With r2SCAN, harmonic, we obtain for hexagonal V₃Ta₂Si (P6₃/mmc) a r2SCAN-calculated lowest optical vibrational frequency at Γ (minus sign for imaginary modes) of 88 cm⁻¹, a largest vibrational wavenumber at the Brillouin-zone centre (r2SCAN, LO shift omitted) of 439 cm⁻¹, a lowest r2SCAN phonon frequency at zone-boundary points q = G/2 (negative if imaginary) of 56 cm⁻¹, a frequency of the leading phonon instability in r²SCAN (negative, 0 if no mode is unstable) of 0 cm⁻¹, a maximum phonon frequency (r2SCAN) of 439 cm⁻¹ and an average phonon frequency ⟨ω⟩ calculated with r2SCAN of 208 cm⁻¹.